Computed values

crystal, space group, system, functional, remark, result
cubic CdS, "F-43m, #216", In on the Cd site (In_Cd), r2SCAN with HSE06 band edges, a further charge may be stable; this method missed its lab check, highest stable charge 1 e; lowest stable charge 0.00 e
protolytic elimination of HBr from ScBr3 + N2H4 to form Sc(NH2NH)Br2 in the gas phase, -, -, collision-limit rate theory on r2SCAN-D4//ωB97X-D3(BJ), "the same calculation in ωB97M-V missed its lab check on rates; no saddle was found, and the real rate may be far lower; the pair may be trapped as a complex; a second search found a slower path, over a saddle", "log10 of an upper bound on the rate constant in cm³ molecule⁻¹ s⁻¹ (100 °C, high-pressure limit) -12.5; log10 of an upper bound on the rate constant in cm³ molecule⁻¹ s⁻¹ (200 °C, high-pressure limit) -11.8; log10 of an upper bound on the rate constant in cm³ molecule⁻¹ s⁻¹ (300 °C, high-pressure limit) -11.4; log10 of an upper bound on the rate constant in cm³ molecule⁻¹ s⁻¹ (400 °C, high-pressure limit) -11.1"
EtSH adsorbed on bare wurtzite ZnO(10-10), -, "coverage 0.75 per nm², intact", r2SCAN+rVV10, "at best metastable, as a reacted form is lower in r2SCAN+rVV10", deformation energy of the surface 0.23 eV; deformation energy of the adsorbate 0.04 eV; interaction energy of the deformed adsorbate and surface -1.52 eV; nonlocal dispersion term of the adsorption energy -0.30 eV
α-cristobalite SiO2(101) with single silanols (one OH per surface Si) at 4.9 per nm², -, "reaction O-SiH3* + H2O + H2O → O-SiH2(OH)* + H2 + H2O (co-reactant's ligand exchange; following O-H* + SiH3(NiPr2) → O-SiH3* + HNiPr2; the grafted Si is bonded to one O of the surface), 1.63 nm² cell", transition-state theory on HSE06-D3(BJ)//r2SCAN+rVV10, r2SCAN+rVV10 missed its lab check on barriers; a higher saddle may lie on the way, "log10 of the rate constant of crossing the barrier in s⁻¹ (from the adsorbed state, 100 °C) -5.6; log10 of the rate constant of crossing the barrier in s⁻¹ (from the adsorbed state, 200 °C) -2.0; log10 of the rate constant of crossing the barrier in s⁻¹ (from the adsorbed state, 300 °C) 0.2; log10 of the rate constant of crossing the barrier in s⁻¹ (from the adsorbed state, 400 °C) 1.8"
clean α-Al2O3(0001) surface, -, "ordered monolayer of the alcohol C10H5F17O (R-OH → RO* + H*, R = 1H,1H,2H,2H-perfluorodecyl, H* on a surface anion), 2.56 molecules per nm², 1 per cell", r2SCAN+rVV10 on rev-vdW-DF2 geometries, this kind of calculation missed its lab check; such changes were mostly too negative, "change in work function on coating (the step in the vacuum level, with no band bending) -0.18 eV"
amorphous InGaZnO4 of low density (4.75 g/cm³), -, "H atom (of a hydroxyl; nearest O at 1.002 and 1.59 Å; its O has Ga at 1.88 Å (which has 4 O), In at 2.14 Å (5 O)) at interstitial H (charge -1; as a hydroxyl; nearest metals Ga at 2.4 Å, Zn at 2.7 Å, In at 2.7 Å, In at 2.9 Å and Ga at 2.9 Å)", r2SCAN meta-GGA, "such values missed their lab check, which had only other elements; a learned potential made the glass; it may ionize in a larger cell; metals trap two of the electrons, and in HSE06 such forms are almost never as stable as charge +1", quadrupole coupling C_Q of ²H 0.184 MHz; field-gradient asymmetry η 0.13
"trifluoroacetylacetone (enol) adsorbed on hydroxylated monoclinic HfO2(-111), with 2.3 terminal OH and 2.3 bridging OH per nm²", -, "coverage 0.76 per nm², intact", r2SCAN+rVV10, "not checked against measurements; at best metastable, as a reacted form is lower in r2SCAN+rVV10", adsorption energy (negative if bound) -1.46 eV
Pt(001)/P4mm-PbTiO3(001)/Pt(001) junction in short circuit, -, "13 cation planes thick, ending in TiO2, fcc Pt strained to fit the film, abrupt single-domain model, planes counted from the interface that the polarization points away from", r2SCAN+rVV10, not checked against measurements, out-of-plane polar cation-anion offset in cation plane 13 0.38 Å
gas-phase reaction Cu(hfac)2(CO) → Cu(hfac)2 + CO, -, hfac: hexafluoroacetylacetonato, ωB97M-V//PBE0-D3(BJ), this method missed its lab check; a ligand is only loosely held, bond dissociation enthalpy at 298 K 14.4 kJ/mol; Gibbs energy of reaction at 298 K and 1 bar -19 kJ/mol; Gibbs energy of reaction at 500 K and 1 bar -45 kJ/mol; Gibbs energy of reaction at 700 K and 1 bar -70 kJ/mol
NH2NH* dissociation to NHNH* + H* on O/Ru(0001) with 11.8 O atoms/nm², -, 1.02 nm² cell, r2SCAN+rVV10//rev-vdW-DF2, not checked against measurements, reaction energy (each species adsorbed separately) 1.05 eV
wurtzite AlN with Zn on 16.7% of the cation sites and Hf on 16.7% of the cation sites, -, "stress-free, one quasi-random Al32Zn8Hf8N48 cell", r2SCAN+rVV10, -, volume per cation site 22.60 Å³; c/a ratio 1.573; mean internal parameter u 0.3868
zinc blende ZnO with uncompensated vacancies on 2.08% of the O sites, -, "stress-free, Zn48O47 cell", r2SCAN+rVV10, -, mean Bader charge of Zn 1.25 e; mean Bader charge of O -1.28 e
hexagonal VSi2, "P6222, #180", "diffusion of interstitial H, at the highest saddle for diffusion in three dimensions, H next to 2 Si and 1 V", r2SCAN meta-GGA, -, Bader charge of H -0.86 e; Bader volume of H 4.6 Å³
bare (110) face of NiAl, -, "N atom (bonded to 3 C, and to Al of the surface) of intact adsorbed NMe3, coverage 1.08 per nm²", r2SCAN ΔSCF on r2SCAN+rVV10 geometries, not checked against measurements; the hole is probably overscreened in this small cell, "core-level N 1s binding-energy shift (relative to N bonded to 3 C in gaseous NMe3, after adding the adsorbate-free surface's work function) 0.53 eV; final-state (screening) part of the N 1s shift (relative to N bonded to 3 C in gaseous NMe3, after adding the adsorbate-free surface's work function) -2.42 eV"
amorphous In-Ga-Zn-O (In:Ga:Zn = 3:1:1), -, "O atom (bonded to 2 In, 1 Ga and 1 Zn at 1.98 to 2.27 Å), defect-free, quenched sample 2", HSE06 on r2SCAN geometries, such values missed their lab check; a learned potential made the glass, quadrupole coupling C_Q of ¹⁷O 1.97 MHz
gaseous GeH3(NHtBu), -, name: (tert-butylamino)germane, ωB97X-D3(BJ), -, Hirshfeld charge on the Ge atom 0.32 e; least positive Hirshfeld charge on one lone H on the central Ge -0.08 e; most positive Hirshfeld charge on one lone H on the central Ge -0.07 e; Hirshfeld charge on the tert-butylamido ligand -0.11 e
a free-standing (0001) film of 5 cation layers cut from wurtzite (P63mc) GaN, -, bare, r2SCAN+rVV10, "not checked against measurements; unsure, as the film's gap is nearly or fully closed in r2SCAN+rVV10; it may have no barrier to the lower form; only metastable", vacuum level at the polarization's positive face minus that at its negative face -2.46 eV
a-InZnO (In:Zn = 1:1), -, "In atom (bonded to 6 O; 2.34 Å from the defect) at an O vacancy (charge +2; the missing O was bonded to 4 In; nearest metals In at 2.1 Å, In at 2.3 Å, In at 2.3 Å, In at 2.6 Å and Zn at 3.0 Å)", r2SCAN meta-GGA, "such values missed their lab check, which had only other elements; a learned potential made the glass", quadrupole coupling C_Q of ¹¹⁵In 176 MHz; field-gradient asymmetry η 0.85
a-InGaO (In:Ga = 1:5), -, "O vacancy (charge +1; the missing O was bonded to 1 In and 3 Ga; nearest metals Ga at 1.9 Å, Ga at 2.2 Å, Ga at 2.3 Å, In at 2.5 Å and Ga at 3.4 Å)", HSE06 hybrid DFT, not checked against measurements; a learned potential made the glass, energy relative to the mean of the two neighbouring charge states (positive if this form is never stable) 0.96 eV
bare Mo(110) slab, -, "benzoic acid adsorbed, 1.12 nm² cell", r2SCAN+rVV10, -, shortest distance from the molecule's C to the surface's Mo 2.19 Å; shortest distance from the molecule's O to the surface's Mo 2.07 Å; elongation of the molecule's most stretched O-C bond on adsorption 9 %; net Bader charge of the adsorbed molecule -1.68 e
gas-phase dissociative electron attachment e⁻ + ZnMeI → ZnI + CH3⁻, -, -, CCSD(T)//ωB97X-D3(BJ), not checked against measurements, thermochemical threshold energy at 0 K 3.10 eV
the gas-phase dissociative ionization e⁻ + In(dmp) → In⁺ + dmp + 2 e⁻, -, dmp: 3-dimethylaminopropyl, B2GP-PLYP-D3(BJ)//ωB97X-D3(BJ), not checked against measurements, thermochemical threshold energy at 0 K 8.26 eV
the reaction cyclo[C(CH3)(SiH3)CHCHCHCH]* → cyclo[C(CH3)(SiH2)CHCHCHCH]* + H* on Si-terminated PtSi(011) (axes b < a < c), -, -, optB88-vdW//rev-vdW-DF2, "the same calculation in rev-vdW-DF2 missed its lab check; the barrier may be too low, as DFT didn't follow the whole path", activation barrier from the adsorbed reactant 0.37 eV; energy of the transition state relative to the gas-phase reactant -1.43 eV
a-InZnO (In:Zn = 1:3), -, "Zn atom (bonded to 4 O; 2.75 Å from the defect) at an O vacancy holding two H (charge +2; as one H on metal and a hydroxyl; the missing O was bonded to 3 In and 1 Zn; nearest metals Zn at 2.1 Å, In at 2.1 Å, In at 2.2 Å, In at 2.7 Å and Zn at 2.8 Å)", r2SCAN meta-GGA, such values missed their lab check; a learned potential made the glass, quadrupole coupling C_Q of ⁶⁷Zn 16.4 MHz; field-gradient asymmetry η 0.56